compound	system	theory	remark	result
the gas-phase reaction Al(CH3CH(CH2)CH3)2(MeCp) → AlH(CH3CH(CH2)CH3)(MeCp) + CH3C(CH2)CH3	-	rev-vdW-DF2//PBE0-D3(BJ)	the same calculation in ωB97M-V missed its lab check	reaction enthalpy at 298 K 89.4 kJ/mol
amorphous In-Ga oxide (In:Ga = 2:1)	O atom (bonded to 4 In at 2.20 to 2.27 Å), defect-free, quenched sample 1	r2SCAN with semicore states	such values missed their lab check; a learned potential made the glass	quadrupole coupling C_Q of ¹⁷O 2.57 MHz
bilayer of WSSe (Se-W-S from the bottom) on MoSSe (S-Mo-Se from the bottom) in AbA BaB stacking	sites lettered from the bottom, anions in capitals, strained to a common lattice	LDA	not checked against measurements	interlayer spacing between the facing atomic planes 3.080 Å; electrostatic potential step (vacuum above minus below) 62.4 mV; interlayer shear mode of rigid layers 21.6 cm-1; interlayer breathing mode of rigid layers 32.1 cm-1
amorphous Si$_3$N$_4$ with surface densities of 4.3 NH$_2$ and 4.3 NH per nm²	HfCl4 adsorbed on a full inhibitor layer of 1,2-ethanedithiol (bound by ethanedithiol + NH2* → C2H5S2* + NH3; 3.4 per nm²), less one molecule per cell,, 1.16 nm² cell	HSE06-D3(BJ)//r2SCAN+rVV10	not checked against measurements; one patch of a glass that a learned potential made; the reference layer relaxed to a lower form; the slab has a lower form	molecular adsorption energy (negative if bound) -1.55 eV
hydrogenated amorphous silicon carbon nitride (SiCN:H) with 39 at.% H (model composition Si$_{36}$N$_{22}$C$_{28}$H$_{54}$)	reaction Si-N + HCl → Si-Cl + H-N of one molecule with one Si-N bond, at one 1.77 Å bond picked as typical, with the attacked Si bonded to 3 N and 1 C, and the leaving N to 3 Si at angles of 118° and 122° to the bond	r2SCAN on r2SCAN+rVV10 geometries	barely checked against measurements; the glass is a bond-switching model; probably about 0.2 eV too low, to judge by coupled cluster on molecules; the highest of 2 saddles; the molecule is no longer intact at the start	activation barrier (from the molecule's lowest state beside the bond) 0.83 eV
P42/nmc tetragonal ZrO$_2$:(Nb,N), Nb on 3.12% of cation sites, N on 1.56% of anion sites	stress-free, one quasi-random Zr31NbO63N cell	r2SCAN+rVV10	this method missed its lab check	mean static permittivity (at fixed strain) 49.0; lowest principal static permittivity (at fixed strain) 18.5; middle principal static permittivity (at fixed strain) 63.0; highest principal static permittivity (at fixed strain) 65.4
a regular Zn-O bond near the interface of amorphous Al2O3 on amorphous InGaZn4O7	0.2 Å into the amorphous Al2O3 from interface 1, total charge 0, reaction: Zn-O + H2 → Zn-H + H-O	HISS	one path at one site in one model; not checked against measurements	forward barrier 1.76 eV; reverse barrier 0.42 eV; reaction energy (final less initial state) 1.34 eV
aqueous-phase scission of the Si-O linkage by HF with H$_3$O⁺ in the Si(OSiH$_3$)$_2$(CH$_3$)-OSiH$_3$ cluster representing a low-κ organosilicate dielectric	3 further explicit waters, etchant at 1 mol/L, its parts already together, direct path with no adduct	PBE0-D3(BJ)/SMD//B3LYP-D4	this method missed its lab check	Gibbs energy barrier at 25 °C (largest rise from the reactants or any minimum reached first) 90.1 kJ/mol; log10 of the Eyring rate per bond in s⁻¹ (25 °C, 1 mol/L of preassociated etchant) -3.0
an isolated pair of neutral Li and O atoms	lowest electronic state found, head-on collision, by centre-of-mass energy	scalar-relativistic Hartree-Fock	not checked against measurements	distance of closest approach (at 1 eV) 1.178 Å; distance of closest approach (at 3 eV) 1.087 Å; distance of closest approach (at 10 eV) 0.921 Å; distance of closest approach (at 30 eV) 0.689 Å; distance of closest approach (at 100 eV) 0.4336 Å; distance of closest approach (at 300 eV) 0.2833 Å
clean AlN(10-10)	reaction Zn (adatom) + Al (top layer) → Zn (top layer) + Al (adatom) (an adatom's exchange into the top layer), 1.23 nm² cell	ωB97M-V//r2SCAN+rVV10	not checked against measurements	reaction energy 1.58 eV
C2 adsorbed on the N/Ti termination of TiN(100)	-	rev-vdW-DF2	-	shortest bond from adsorbate C to surface Ti 2.03 Å; C-C bond length within the adsorbate 1.27 Å
Al self-diffusion along the coincidence interface of Al(111) with N-terminated TiN(111)	matched at 13:12 surface cells, rotated by 16.1°, TiN strained by -1.7% and -1.7%	PBEsol	the same calculation in r2SCAN missed its lab check; an idealized interface; may depend on the cell's width; the clean interface may be only metastable	migration barrier of the Al self-interstitial (along [-101]) 0.14 eV; migration barrier of the Al self-interstitial (along [1-21]) 0.14 eV
aqueous conversion of [Cu(HPO4)(H2O)4] (square pyramidal, doublet, ligand bound by 1 phosphoryl O, protonated at phosphoryl O) to [Cu(HPO4)(H2O)3] (square pyramidal, doublet, ligand bound by 2 phosphoryl O, protonated at phosphoryl O)	balanced by liquid water; ligand, in any protonation state: phosphate	PBE0-D3(BJ)/SMD//B3LYP-D4 with no outer waters	not checked against measurements	standard Gibbs energy change at 25 °C 2.4 kJ/mol
low-density a-InGaZnO$_4$ (ρ = 4.75 g/cm³)	In atom (bonded to 4 O; 3.15 Å from the defect) at an O vacancy holding one H (charge -1; as H on metal; the missing O was bonded to 1 In, 1 Ga and 2 Zn; nearest metals Zn at 1.7 Å, Ga at 2.0 Å, Zn at 2.3 Å, In at 2.5 Å and Zn at 3.2 Å)	LAK on r2SCAN geometries	such values missed their lab check, which had only other elements; a learned potential made the glass; it may ionize in a larger cell; metals trap two of the electrons, and in HSE06 such forms are almost never as stable as charge +1	quadrupole coupling C_Q of ¹¹⁵In -309 MHz
amorphous In-Ga mixed oxide with a molar In-to-Ga ratio of 3:1	O atom (bonded to 3 In and 1 Ga at 1.88 to 2.20 Å), defect-free, quenched sample 3	HSE06 on r2SCAN geometries	such values missed their lab check; a learned potential made the glass	quadrupole coupling C_Q of ¹⁷O 3.03 MHz
amorphous Ga-Zn mixed oxide with a molar Ga-to-Zn ratio of 2:1	Ga atom (with a share of the trapped electrons; neighbours O at 1.91, 1.92 and 1.94 Å; nearest metal Ga at 2.40 Å; 2.02 Å from the defect) at an O vacancy holding one H (charge -1; as H on metal; the missing O was bonded to 2 Ga and 1 Zn; nearest metals Ga at 1.3 Å, Ga at 2.0 Å, Zn at 2.1 Å, Ga at 3.1 Å and Ga at 3.3 Å)	r²SCAN	a learned potential made the glass; metals trap two of the electrons, and in HSE06 such forms are almost never as stable as charge +1	gain of s electrons in the atom's sphere (relative to the same atom without the defect) 0.11